First-principles data

r²SCAN+rVV10//rev-vdW-DF2 gives the reaction cyclo[C(CH3)N(CH3)SiHN(CH3)]* → SiHN(C(CH3)(NCH3))(CH3)* on Ni/Si-terminated NiSi(010) (axes b < a < c) (remark: the same calculation in rev-vdW-DF2 missed its lab check) an activation barrier from the adsorbed reactant of 0.08 eV.
HSE06 gives a pair made of a substitutional platinum dopant and a substitutional sulfur dopant in c-elemental silicon (spin magnetic moments of 1 and 0 μB in charge states -1 and -2, respectively, metastable in charge state -1) (remark: it has rearranged away from the named sites; one charge is never the lowest (negative U); such energies were too low in their lab check) a vertical emission energy if radiative (electron capture at charge -1) of 0.64 eV, a vertical photoionization energy (electron release from charge -2) of 0.90 eV, a vertical emission energy if radiative (hole capture at charge -2) of 0.24 eV and a vertical photoionization energy (hole release from charge -1) of 0.50 eV.
r²SCAN on r²SCAN+rVV10 geometries gives a surface Ta atom (bonded to 5 N, and to C of the adsorbate; 0.4 Å below the adsorbate-free surface's top heavy atom; one of 2 alike) beside reacted CF3 (split into CF2 (on Ta) and F (on Ta)) on distorted, bare (100) slab of cubic TaN (adsorbate coverage of 0.65 per nm²) (remark: the thin slab distorts; the surface is metastable, as it has a lower form; other products may be lower) a Bader charge of Ta (ground state) of 1.82 e and a Bader charge of Ta (with the core hole, counting its charge) of 1.31 e.
HISS gives Si on C's site near the interface of nitrided SiO2 on the polar faces of 4H-SiC (0.7 Å into the 4H-SiC from interface 1, the Si face, (0001), of 4H-SiC against nitrided SiO2, at a site bonded to 4 Si, Fermi level at the VBM of 4H-SiC, against Si and graphite) (remark: one site in one model; includes a wider rearrangement of the stack; its rebonding leaves an atom further out short of a bond; not converged with the cell's size; not checked against measurements) a formation energy (charge +4) of 0.96 eV.
ωB97M-V/SMD//B3LYP-D4 predicts that the Mo-O hydrolysis step in acidic wet etching of MoO₃ (modeled by the MoO₂(OH)-OMoO₂OH cluster) with aqueous H₃O⁺ (hydrolysis, 1 extra explicit water, 1 M etchant) (remark: this method missed its lab check; rough, as its top isn't a saddle; the metal has fewer neighbors than in many solids, so may react far more easily than its film; the metal may hold too few waters; with so few waters the barrier may be far off; ωB97M-V's barriers on metals are below measured ones; forms with a further bridge, which can be much lower, were left out) has a gas-phase electronic part of the Gibbs energy barrier at 25 °C of -34.3 kJ/mol, a continuum solvation part of the Gibbs energy barrier at 25 °C of 23.7 kJ/mol, a zero-point part of the Gibbs energy barrier at 25 °C of 15.3 kJ/mol, a thermal enthalpy part of the Gibbs energy barrier at 25 °C of -2.6 kJ/mol and an entropic (-TΔS) part of the Gibbs energy barrier at 25 °C of 51.9 kJ/mol.
r²SCAN ΔSCF on r²SCAN+rVV10 geometries predicts that a Cl atom (in CH3AlCl; bonded to Al, and to Zr of the surface) of the adsorbed product of the step O-H* + AlMe2Cl → O-AlMeCl* + CH4 on hydroxylated m-ZrO₂(1̄11) at a bridging OH coverage of 4.5 nm⁻² (adsorbate coverage of 0.75 per nm²) (remark: its lab check passed, but had no case like this; the product may have lower forms) has a core-level Cl 2p3/2 binding energy (from the vacuum level of the adsorbate-free surface, calibrated to one measured line) of 204.01 eV.
r2SCAN predicts that Si on Nb's site in amorphous Ni60Nb40 (mean over sites) (remark: not checked against measurements; a learned potential made the glass; only 2 sites gave a value) has a substitution energy (against bulk Si and bulk Nb) of -0.48 eV.
ωB97M-V//ωB97X-D3(BJ) predicts that the gas-phase dissociation GeH3(hmds)⁻ → GeH3⁻ + hmds (hmds: bis(trimethylsilyl)amido) (remark: not checked against measurements; the ion is at best metastable) has a dissociation energy at 0 K of 1.65 eV.
PBEsol on HSE06 geometries predicts that Si on Y's site in cubic Y2O3 [Ia-3] (charge 0, spin 1/2, on the Y site with 6 O at a mean 2.28 Å, about C1 symmetry) (remark: this charge is never the stable one) has a net spin on all the O atoms of 0.39 electrons, a net spin on all the Si atoms of 0.01 electrons and a net spin on all the Y atoms of 0.60 electrons.
RPBE on rescaled PBEsol geometries predicts that the step along [1-11] on the (110) surface of Mo [Im-3m] (unreconstructed, one layer high) (remark: not checked against measurements; not resolved from the numerical error) has a step-step repulsion coefficient A (in an energy per length of A/w² for terraces of width w) of -123 meV Å.
B2GP-PLYP-D3(BJ)//ωB97X-D3(BJ) gives the gas-phase dissociative ionization e⁻ + CoCp(py) → Co(py) + Cp⁺ + 2 e⁻ (py: pyridine) (remark: not checked against measurements) a thermochemical threshold energy at 0 K of 12.21 eV.
r²SCAN+rVV10 gives the band of the Si-O stretch of OH bonded to Si (mixed with the motion of the slab's own bonds; the highest in wavenumber of 3 such; one mode per cell) at the reacting site after the step O-H* + Si(nPr)(OMe)3 → O-Si(OMe)3* + C3H8 on SiO₂(101) (α-cristobalite, 4.9 single silanols/nm²) (1.6 nm² supercell) (remark: not checked against measurements; the product may have lower forms) an infrared intensity (per cell, field normal to the surface) of 18 km/mol.